First-principles data

| compound | case | method | distance from the Cu atom to its nearest neighbour, C (charge -2) [Å] | displacement of the Cu atom from the lattice site (charge -2) [Å] |
|---|---|---|---|---|
| 4H-carborundum | point defect Cu_Si, at the 2b Wyckoff position with 4 C nearest neighbours, average distance 1.89 Å | DD-RSH-CAM | 2.01 | 0.02 |